Computed values

amorphous-phase InGaZnO4, O atom (bonded to 4 In; 3.94 Å from the defect) at interstitial H (charge -1; as H on metal; nearest metals Ga at 1.6 Å, Zn at 2.0 Å, Ga at 2.8 Å, In at 3.0 Å and Ga at 3.3 Å) | LAK on r2SCAN geometries (remark: such values missed their lab check; a learned potential made the glass; usually not the lowest form at this charge; includes a lasting rearrangement of the glass) | nuclear quadrupole coupling constant C_Q of ¹⁷O: -2.68 MHz